DFT results

1. (101̄) C₆H₂O₂N₄Se₉S₂ surface (C2, No. 5): r²SCAN+rVV10 (remark: perhaps lowered by a distortion) surface energy 0.2 J m⁻²
2. (110) NaCl-type VH surface: r2SCAN surface energy 2.2 J m⁻²
3. (102̄) Cr1 Li4 Mn3 O16 P4 surface (Pm, No. 6): r2SCAN (remark: may be polar) surface energy 0.8 J m⁻²
4. (201) Co4 Ir5 Ni1 surface (P2/c, No. 13): r2SCAN surface energy 2.6 J m⁻²
5. (1̄11) O7 Y2 Zr2 surface (P1̄, No. 2): r2SCAN surface energy 1.1 J m⁻²
6. (111) Ag1 Cs2 F6 Sc1 surface (Fm3̄m, No. 225): r2SCAN (remark: may be polar) surface energy 0.7 J m⁻²
7. L12 Mn3Ge (Pm-3m), (110) surface: r2SCAN surface energy 1.6 J m⁻²
8. (101̄0) Tc1 W4 surface (R3̄m, No. 166): r2SCAN surface energy 3.5 J m⁻²
9. (131) Ga1 Mn5 N2 surface (Cmcm, No. 63): r2SCAN surface energy 1.2 J m⁻²
10. (102) kappa-Al₂O₃ surface: r2SCAN surface energy 1.8 J m⁻² [expt.: Al2O3 (phase not stated): mean surface energy = 0.905 J/m² (face)]
11. (112) cristobalite-type BAsO₄ surface: r²SCAN+rVV10 surface energy 0.9 J m⁻²
12. AgCu2AsS4 (Pmn21), (010) surface: r²SCAN+rVV10 surface energy 0.4 J m⁻²
13. pentahydrite (MgSO₄·5H₂O), (011̄)-oriented surface: r²SCAN+rVV10 surface energy 0.3 J m⁻²
14. (113̄) Ag1 Ga1 Mn2 Te4 surface (C2, No. 5): r²SCAN+rVV10 (remark: may be polar) surface energy 0.5 J m⁻²
15. LiBe4P3 (Cm), (301) surface: r2SCAN surface energy 0.5 J m⁻²
16. (101) La3 Mn1 N5 surface (I4/mcm, No. 140): r2SCAN surface energy 1.0 J m⁻²